DFT results

crystal & symmetry & case & functional & remark & isotropic ⁹¹Zr HFCC [MHz] \\
\hline
ordered Hf$_{0.5}$Zr$_{0.5}$O$_2$ & Pc & Mg$_{\mathrm{Hf}}$-C$_{\mathrm{O}}$ associate, polar orthorhombic phase, Hf and Zr in alternate (001) planes, charge -1, spin 1/2, on the O site with 2 Hf and 1 Zr at a mean 2.11 Å, about C1 symmetry, nucleus: Zr with 7 O at 2.02 to 2.28 Å and 1 C at 2.54 Å, 2.54 Å from the atom with the most spin & r²SCAN on HSE06 geometries & the isotropic part is numerically unsure by about 3 MHz; the isotropic part lacks core polarization; in a test radical the isotropic part was over 25% off the all-electron value & 8.18 \\
monoclinic ZrO$_2$ & - & Cd$_{\mathrm{Zr}}$, charge -1, spin 1/2, about C1 symmetry, nucleus: Zr with 7 O at 1.99 to 2.32 Å, 4.71 Å from the atom with the most spin & PBEsol on HSE06 geometries & this charge is never the stable one; the isotropic part is numerically unsure by about 3 MHz; the isotropic part lacks core polarization & -11.2 \\